periodic (001) heterostructure of rutile-structured TiO<sub>2</sub> and SnO<sub>2</sub>, repeating sequence of 1 then 1 cation planes, unstressed cell by LDA (remark: not checked against measurements) -> formation energy ΔE<sub>f</sub> with respect to 0.5 TiO<sub>2</sub> + 0.5 SnO<sub>2</sub>, both in the rutile structure 59.0 meV per formula unit